Computed values

Calculations on an O atom (neighbours Zn at 2.06 Å (which has 4 O), Ga at 2.09 Å (5 O), In at 2.15 Å (3 O), In at 2.19 Å (5 O); 4.33 Å from the defect) at an O vacancy holding one H (charge 0; as H on metal; the missing O was bonded to 2 In and 1 Ga; nearest metals Ga at 1.9 Å, In at 2.3 Å, In at 2.4 Å, In at 2.9 Å and Ga at 3.2 Å) in low-density a-InGaZnO4 (ρ = 5.24 g/cm³) with HSE06 on r²SCAN geometries (remark: a learned potential made the glass; this form is never the stable one in HSE06) yield a net s spin on the atom (in its PAW sphere) of 0.012 electrons and a net p spin on the atom (in its PAW sphere) of 0.060 electrons.